compound  method  remark  thermochemical threshold energy at 0 K [eV]
gas-phase dissociative electron attachment e⁻ + MnCp(CO)2(PF3) → Mn(CO)2(PF3)⁻ + Cp  ωB97M-V//ωB97X-D3(BJ)  not checked against measurements; the double hybrid and the other functionals disagree; a ground state's spin is unsure; spin-contaminated  3.39